Simulation summary

r²SCAN+rVV10 run on Mn on W's site in free-standing monolayer 2H-WSe2 finished: stable defect charge q (E_F = midgap) = 0.00 e
HSE06 run on C_Cl point defect in suspended monolayer BiOCl (remark: a further charge may be stable) finished: stable defect charge q (E_F = midgap) = 2 e, highest accessible stable charge state q = 2 e, smallest stable q (signed) = -2 e
r²SCAN+rVV10 run on substitutional Re at the Mo site in a freestanding 2H-MoS₂ monolayer under a tensile biaxial strain of 2% finished: stable defect charge q (E_F = midgap) = 1 e
HSE06 run on free-standing 1T-SnS₂ monolayer with C at the S site (remark: a further charge may be stable) finished: stable defect charge q (E_F = midgap) = 1 e, highest accessible stable charge state q = 1 e, smallest stable q (signed) = -1 e
rev-vdW-DF2 run on Os adatom on free-standing monolayer 2H-MoTe₂ finished: stable defect charge q (E_F = midgap) = 0.00 e
rev-vdW-DF2 run on Co interstitial within a freestanding 1T-PtSe₂ monolayer finished: stable defect charge q (E_F = midgap) = 0.00 e
dielectric-dependent range-separated hybrid r²SCAN run on free-standing 1T-HfS₂ monolayer with B at the S site (remark: a further charge may be stable) finished: stable defect charge q (E_F = midgap) = 1 e, highest accessible stable charge state q = 2 e, smallest stable q (signed) = -2 e
dielectric-dependent range-separated hybrid r²SCAN run on extra C atom at an interstitial site inside free-standing monolayer InSe finished: stable defect charge q (E_F = midgap) = 0.00 e, highest accessible stable charge state q = 1 e, smallest stable q (signed) = -2 e
HSE06 run on N on Sb's site in free-standing monolayer antimonene (buckled honeycomb) finished: stable defect charge q (E_F = midgap) = 0.00 e, only thermodynamically stable charge state = 0.00 e
rev-vdW-DF2 run on vacancy on an inner site of S in free-standing monolayer TiS3 finished: stable defect charge q (E_F = midgap) = 1 e
rev-vdW-DF2 run on free-standing 1T-ZrS₂ monolayer with Mo at the Zr site finished: stable defect charge q (E_F = midgap) = 0.00 e
r²SCAN+rVV10 run on Ag_Sn point defect in suspended monolayer SnO finished: stable defect charge q (E_F = midgap) = -1 e
r²SCAN+rVV10 run on Bi adatom on free-standing phosphorene finished: stable defect charge q (E_F = midgap) = 0.00 e
HSE06 run on substitutional O on the N site (O_N) in freestanding monolayer h-BN finished: stable defect charge q (E_F = midgap) = 1 e, highest accessible stable charge state q = 1 e, smallest stable q (signed) = 0.00 e
dielectric-dependent range-separated hybrid r²SCAN run on single W vacancy in suspended monolayer 2H-WS₂ subjected to 2% equibiaxial tension (remark: a charge is only barely stable) finished: stable defect charge q (E_F = midgap) = 0.00 e, highest accessible stable charge state q = 1 e, smallest stable q (signed) = -2 e
dielectric-dependent range-separated hybrid r²SCAN run on adatom of S on the S face on free-standing monolayer MoSSe (Janus 2H) (remark: a charge is only barely stable) finished: stable defect charge q (E_F = midgap) = 0.00 e, highest accessible stable charge state q = 1 e, smallest stable q (signed) = 0.00 e
r²SCAN+rVV10 run on Mo substitutional at the Se site of freestanding single-layer 2H-MoSe₂ finished: stable defect charge q (E_F = midgap) = 0.00 e
dielectric-dependent range-separated hybrid r²SCAN run on isolated Sb adatom on an unsupported 1T-HfSe₂ monolayer finished: stable defect charge q (E_F = midgap) = 1 e, highest accessible stable charge state q = 2 e, smallest stable q (signed) = -1 e
rev-vdW-DF2 run on an adatom of W on the Se face on free-standing monolayer WSSe (Janus 2H) finished: stable defect charge q (E_F = midgap) = 0.00 e
HSE06 run on free-standing 1T-SnSe₂ monolayer with H at the Se site finished: stable defect charge q (E_F = midgap) = 1 e, highest accessible stable charge state q = 1 e, smallest stable q (signed) = 0.00 e
r²SCAN+rVV10 run on an adatom of S on free-standing monolayer GeS (puckered) finished: stable defect charge q (E_F = midgap) = 0.00 e
r²SCAN+rVV10 run on interstitial W inside the layer in free-standing monolayer 2H-WTe2 finished: stable defect charge q (E_F = midgap) = 0.00 e
dielectric-dependent range-separated hybrid r²SCAN run on F adatom on free-standing monolayer GaSe finished: stable defect charge q (E_F = midgap) = 0.00 e, highest accessible stable charge state q = 1 e, smallest stable q (signed) = -1 e
r²SCAN+rVV10 run on C_Se substitutional impurity in free-standing monolayer GeSe with a puckered honeycomb lattice finished: stable defect charge q (E_F = midgap) = 0.00 e